an isolated pair of neutral Ne atoms, lowest electronic state found, head-on collision, by centre-of-mass energy / scalar-relativistic MP2 (remark: the same calculation in r2SCAN missed its lab check on noble gases' repulsion below 80 eV) / distance of closest approach (at 1 eV) 1.786 Å / distance of closest approach (at 3 eV) 1.550 Å / distance of closest approach (at 10 eV) 1.289 Å / distance of closest approach (at 30 eV) 1.047 Å / distance of closest approach (at 100 eV) 0.690 Å / distance of closest approach (at 300 eV) 0.4828 Å
a free-standing (110) film of 2 cation layers cut from tetragonal (P42/nmc) ZrO2, indexed on a 3.6 × 3.6 × 5.2 Å cell, with 2 × (O replaced by 2 F) on each face per 26 Å² cell / r2SCAN+rVV10 (remark: not checked against measurements; the film left that phase as it relaxed, and what it became depends on the search) / mean bond length of F bound to 2 cations (at the surface) 2.12 Å / mean Bader charge of F bound to 2 cations (at the surface) -0.75 e / mean bond length of O bound to 3 cations (at the surface) 2.08 Å / mean Bader charge of O bound to 3 cations (at the surface) -1.29 e
cyclo[CH(Si)CHCHCHCH] adsorbed on Si-terminated ZrSi2(021) (axes c < a < b) / r2SCAN+rVV10//rev-vdW-DF2 (remark: the same calculation in rev-vdW-DF2 missed its lab check) / formation energy (against SiH4(g), CH4(g) and H2(g)) 5.51 eV
vapor-phase ligand metathesis of TaBr5 with Si2H6 giving TaHBr4 and SiH3SiH2Br / PBE0-D3(BJ)//ωB97X-D3(BJ) (remark: not checked against measurements) / activation enthalpy at 298 K (from separated reactants, singlet path) 57.6 kJ/mol
clean (110) surface of molybdenum, Ga atom (in C2H6Ga; bonded to 2 C, and to 4 Mo of the surface) of the adsorbed product of the step GaMe3 → GaMe2* + Me*, coverage 0.89 per nm² / RPBE ΔSCF on r2SCAN+rVV10 geometries (remark: not checked against measurements; the product may have lower forms) / core-level Ga 2p3/2 binding-energy shift (relative to Ga bonded to 3 C in gaseous GaMe3, after adding the adsorbate-free surface's work function) -2.50 eV
(111)-oriented CoSi2 with a bare surface ending in the atomic planes Si, Co, Si, surface Si atom (bonded to 2 Co and Si, and to F and C of the adsorbate; 0.3 Å above the adsorbate-free surface's top heavy atom) beside reacted CF (split into C (on Si) and F (on Si)), coverage 0.91 per nm² / r2SCAN on r2SCAN+rVV10 geometries (remark: other products may be lower) / Bader charge of Si (ground state) 1.71 e / Bader charge of Si (with the core hole, counting its charge) 0.95 e
the reaction Mo(CH3C(CH2)(CH3)N)* → Mo* + CH3C(CH2)(CH3)N* on Si-terminated Mo5Si3(110) / optB88-vdW//rev-vdW-DF2 (remark: this method puts whole depositions too far uphill) / reaction energy (each species adsorbed separately) 0.40 eV
β-Si3N4(0001) surface with 6.0 NH2/nm² and 6.0 NH/nm², reaction N-H* + SiPh(OMe)3 → N-SiPh(OMe)2* + MeOH (first ligand exchange), 1.50 nm² cell / transition-state theory on rev-vdW-DF2//r2SCAN+rVV10 (remark: r2SCAN+rVV10 missed its lab check on barriers; a higher saddle may lie on the way) / log10 of the rate constant of crossing the barrier in s⁻¹ (from the adsorbed state, 100 °C) -0.8 / log10 of the rate constant of crossing the barrier in s⁻¹ (from the adsorbed state, 200 °C) 1.9 / log10 of the rate constant of crossing the barrier in s⁻¹ (from the adsorbed state, 300 °C) 3.7 / log10 of the rate constant of crossing the barrier in s⁻¹ (from the adsorbed state, 400 °C) 5.0
amorphous In-Ga-Zn-O (In:Ga:Zn = 1:3:2), Zn atom (bonded to 4 O; 2.70 Å from the defect) at an O vacancy (charge 0; the missing O was bonded to 2 In and 1 Ga; nearest metals Ga at 1.6 Å, In at 1.7 Å, In at 2.2 Å, Zn at 2.7 Å and Ga at 2.7 Å) / DFT (r2SCAN) (remark: not checked against measurements; a learned potential made the glass; with the core hole its sign may differ) / initial-state Zn 1s binding-energy shift (relative to its element's mean in the defect-free film) -0.14 eV / initial-state Zn 1s binding-energy shift (relative to the same atom without the defect) -0.32 eV
phosphosilicate glass (PSG) with P:Si = 1:8 (Si32P4O74 model), reaction P-O + H2 → P-H + H-O of one molecule with one P-O bond, at one 1.57 Å bond picked as typical, with the attacked P bonded to 4 O, and the leaving O to 1 P and 1 Si at an angle of 153° to the bond, with the molecule beside it, before it reacts / r2SCAN+rVV10 (remark: the glass is a bond-switching model) / distance from the attacked P to the leaving O 1.57 Å / distance from the attacked P to the molecule's attacking H 3.73 Å / distance from the molecule's attacking H to the transferred H 0.75 Å / distance from the leaving O to the transferred H 4.82 Å
an isolated pair of neutral Sr and Cd atoms, lowest electronic state found, head-on collision, by centre-of-mass energy / scalar-relativistic r2SCAN (remark: not checked against measurements) / distance of closest approach (at 1 eV) 2.678 Å / distance of closest approach (at 3 eV) 2.266 Å / distance of closest approach (at 10 eV) 1.844 Å / distance of closest approach (at 30 eV) 1.503 Å / distance of closest approach (at 100 eV) 1.179 Å / distance of closest approach (at 300 eV) 0.925 Å
*Ti(CH3)2 → *Ti(CH3) + *CH3 on the Al-terminated (110) facet of Al3Ti / harmonic transition-state theory on optB88-vdW//rev-vdW-DF2 (remark: the same calculation in rev-vdW-DF2 missed its lab check on barriers) / log10 of the forward rate constant in s⁻¹ (200 °C) 2.3 / log10 of the forward rate constant in s⁻¹ (300 °C) 4.2 / log10 of the forward rate constant in s⁻¹ (400 °C) 5.6 / log10 of the backward rate constant in s⁻¹ (300 °C, per site at unit coverages) 8.6